DFT results

| formula | symmetry | case | theory | result |
|---|---|---|---|---|
| Ta2Ir | I4/mmm | - | MN12-L | density of states within about 0.2 eV of the Fermi level 0.940 states/eV per atom; mean Fermi velocity 3.737 10⁵ m/s |
| Zn₄RuLa | #216 | - | MS2 | energy of formation -0.2 eV per atom |
| InWCl₆ | #216 | - | GGA-PBEsol | volume 28 Å³ per atom |
| B₅N₃As₂ | #8 | (001) plane strained biaxially by -1% | r²SCAN | lattice constant a 9.458 Å; lattice constant b 2.878 Å; lattice constant c 7.165 Å; density 4.780 g/cm³; mean distance to the nearest neighbour 1.669 Å; shortest distance from As to its first shell of neighbours 1.948 Å |